According to r2SCAN, Ni8PdAu3 (P-6m2) has a N(E) within ~0.4 eV of E_F of 1.188 states/eV per atom, a spin polarization near the Fermi level of -70.92 % and a maximum atom-resolved spin moment of 0.908 μ_B.
According to SCAN+rVV10, Y2Pt10Zn3Ga (No. 38) has a N(E) within ~0.4 eV of E_F of 0.379 states/eV per atom.
According to PBEsol, HfCoPdIn (No. 131) (remark: doubtful) has a N(E) within ~0.4 eV of E_F of 0.661 states/eV per atom, a spin polarization near the Fermi level of -7.52 %, a maximum atom-resolved spin moment of 0.725 μ_B and an energy per atom referenced to the F-43m atomic arrangement of -13.03 meV atom⁻¹.
According to PBEsol, RuNiCu9Al (No. 156) has a N(E) within ~0.4 eV of E_F of 0.626 states/eV per atom.
At the r2SCAN+rVV10 level, V4ZrS10 (No. 164) (-3% biaxial strain in the (0001) plane, other dimensions held) shows a N(E) within ~0.4 eV of E_F of 0.450 states/eV per atom, a spin polarization near the Fermi level of 65.03 %, a maximum atom-resolved spin moment of 1.152 μ_B, a strain-induced change in total energy of 20.95 meV atom⁻¹ and an average in-plane normal stress (+ tensile, − compressive) of -5.985 GPa.
At the r2SCAN+D3(BJ) level, Au3Ag4Cu2Sn3 (No. 156) shows a N(E) within ~0.4 eV of E_F of 0.324 states/eV per atom.
According to r2SCAN, FeIn2SnO6 (No. 148) (no spin) has a N(E) within ~0.4 eV of E_F of 0.639 states/eV per atom and a relative energy vs. the run started from ferromagnetic order of 991.3 meV per Fe atom.
According to r2SCAN, Al3In3P2N3Sb (No. 25) has a N(E) within ~0.4 eV of E_F of 0.222 states/eV per atom.
According to HISS, La2AsSe (No. 59) has a N(E) within ~0.4 eV of E_F of 0.325 states/eV per atom.
According to r2SCAN, Ca7Bi3O2 (No. 139) has a N(E) within ~0.4 eV of E_F of 0.387 states/eV per atom, an isotropic shear modulus μ (Hill approximation) of 24.31 GPa, a Hill-averaged Young's modulus of 61.62 GPa, an elastic constant C11 of 91.93 GPa, an elastic constant C12 of 33.86 GPa and an elastic constant C13 of 37.58 GPa.
At the MS1 level, Ta4TeS7 (No. 160) shows a N(E) within ~0.4 eV of E_F of 0.566 states/eV per atom.
According to r2SCAN+D3(BJ), Zr4S5Se2Te (No. 156) (at 2 GPa) (remark: doubtful: the average over energy may be far from the value at the Fermi level itself, and can even change the other way) has a N(E) within ~0.4 eV of E_F of 0.378 states/eV per atom.
According to PBEsol, In3S4 (Fd-3m) (-2% biaxial strain in the (001) plane) has a N(E) within ~0.4 eV of E_F of 0.324 states/eV per atom and an average in-plane normal stress (+ tensile, − compressive) of -0.942 GPa.
At the PBEsol level, Sm2CrMoO8 (No. 119) (+4.5% uniaxial strain along [001], other dimensions held) shows a N(E) within ~0.4 eV of E_F of 1.404 states/eV per atom, a spin polarization near the Fermi level of 98.05 %, a maximum atom-resolved spin moment of 5.329 μ_B, a strain-induced change in total energy of 17.37 meV atom⁻¹ and a uniaxial stress (+ tensile, − compressive) of 7.691 GPa.
According to r2SCAN, MnIn12 (No. 204) (at 1 GPa) has a N(E) within ~0.4 eV of E_F of 0.461 states/eV per atom, a spin polarization near the Fermi level of -15.87 % and a maximum atom-resolved spin moment of 4.030 μ_B.
At the r2SCAN level, ReNiSn (No. 215) (at 20 GPa) shows a N(E) within ~0.4 eV of E_F of 0.748 states/eV per atom, a spin polarization near the Fermi level of 11.82 % and a maximum atom-resolved spin moment of 0.577 μ_B.
At the r2SCAN+D3(BJ) level, SmS2 (No. 14) shows a N(E) within ~0.4 eV of E_F of 0.769 states/eV per atom, a spin polarization near the Fermi level of 83.34 % and a maximum atom-resolved spin moment of 5.057 μ_B.
According to r2SCAN, Mg8Ag6AlIn (No. 139) has a N(E) within ~0.4 eV of E_F of 0.281 states/eV per atom.
According to rVV10, VTi3S4Te4 (P3m1) has a N(E) within ~0.4 eV of E_F of 0.629 states/eV per atom, a spin polarization near the Fermi level of 7.25 % and a maximum atom-resolved spin moment of 0.912 μ_B.
At the r2SCAN level, Rb2PdPtO4 (No. 5) (Amm2 order) shows a N(E) within ~0.4 eV of E_F of 0.683 states/eV per atom.
According to PBEsol, TaCoSi (No. 62) has a N(E) within ~0.4 eV of E_F of 0.463 states/eV per atom.
According to PBEsol, TaVIr2 (No. 139) has a N(E) within ~0.4 eV of E_F of 0.963 states/eV per atom.
According to LDA, Ca2Cu6P5 (I4/mmm) (-0.8% biaxial strain in the (001) plane) has a N(E) within ~0.4 eV of E_F of 0.211 states/eV per atom.
According to HSE06, Mn3FeCo2Ni6 (No. 25) has a N(E) within ~0.4 eV of E_F of 0.352 states/eV per atom, a spin polarization near the Fermi level of -49.08 % and a maximum atom-resolved spin moment of 3.740 μ_B.